the gas-phase dissociation IrH(chd) → Ir(chd) + H, chd: 1,3-cyclohexadiene by CCSD(T)//ωB97X-D3(BJ) (remark: not checked against measurements; some of this molecule's thresholds have a large triples correction) => bond dissociation energy at 0 K 3.76 eV
gas-phase dissociation Co(NH2)(iPr-amd) → Co(NH2) + iPr-amd, iPr-amd: N,N'-diisopropylacetamidinato by ωB97M-V//ωB97X-D3(BJ) (remark: not checked against measurements; spin-contaminated) => bond dissociation energy at 0 K 3.93 eV
gas-phase dissociation MgCpPh → MgPh + Cp by B2GP-PLYP-D3(BJ)//ωB97X-D3(BJ) (remark: not checked against measurements) => bond dissociation energy at 0 K 3.61 eV
the gas-phase dissociation Sc(vinyl)3 → Sc(vinyl)2 + C2H3 by r2SCAN-D4//ωB97X-D3(BJ) (remark: not checked against measurements) => bond dissociation energy at 0 K 3.41 eV
gas-phase dissociation MgPh2 → MgPh + Ph by B2GP-PLYP-D3(BJ)//ωB97X-D3(BJ) (remark: not checked against measurements) => bond dissociation energy at 0 K 3.10 eV
the gas-phase dissociation TaCl3(NMe2) → TaCl2(NMe2) + Cl by CCSD(T)//ωB97X-D3(BJ) (remark: not checked against measurements; a ground state's spin is unsure) => bond dissociation energy at 0 K 4.52 eV
gas-phase dissociation Mg(EtCp)(OH) → Mg(OH) + EtCp by r2SCAN-D4//ωB97X-D3(BJ) (remark: not checked against measurements) => bond dissociation energy at 0 K 3.26 eV
gas-phase dissociation PtHMe(cod) → PtHMe + cod, cod: 1,5-cyclooctadiene by PBE0-D3(BJ)//ωB97X-D3(BJ) (remark: not checked against measurements) => bond dissociation energy at 0 K 2.67 eV
gas-phase Mn(SiH₃)(CO)₅ fragmentation yielding Mn(SiH₃)(CO)₄ and CO by B2GP-PLYP-D3(BJ)//ωB97X-D3(BJ) (remark: not checked against measurements) => bond dissociation energy at 0 K 2.39 eV
the gas-phase dissociation CrCp(CO)2(NO) → CrCp(CO)2 + NO by r2SCAN-D4//ωB97X-D3(BJ) (remark: not checked against measurements; the double hybrid and the other functionals disagree) => bond dissociation energy at 0 K 3.26 eV
gas-phase dissociation Ti(SiH3)(NMe2)3 → Ti(SiH3)(NMe2)2 + NMe2 by ωB97M-V//ωB97X-D3(BJ) (remark: not checked against measurements) => bond dissociation energy at 0 K 3.47 eV
gas-phase dissociation InBr3(NHMe2) → InBr3 + HNMe2 by CCSD(T)//ωB97X-D3(BJ) (remark: not checked against measurements) => bond dissociation energy at 0 K 1.50 eV
gas-phase dissociation PPhCl2 → PCl2 + Ph by CCSD(T)//ωB97X-D3(BJ) (remark: not checked against measurements) => bond dissociation energy at 0 K 3.46 eV
gas-phase dissociation Co(acac)(C4H6) → Co(C4H6) + acac, acac: acetylacetonato, ligand: butadiene by PBE0-D3(BJ)//ωB97X-D3(BJ) (remark: not checked against measurements; a ground state's spin is unsure) => bond dissociation energy at 0 K 4.27 eV
the gas-phase dissociation InMe2(iPr-amd) → InMe2 + iPr-amd, iPr-amd: N,N'-diisopropylacetamidinato by ωB97M-V//ωB97X-D3(BJ) (remark: not checked against measurements) => bond dissociation energy at 0 K 3.77 eV
gas-phase dissociation Y(OH)(OiPr)2 → Y(OH)(OiPr) + OiPr by ωB97M-V//ωB97X-D3(BJ) (remark: not checked against measurements) => bond dissociation energy at 0 K 4.86 eV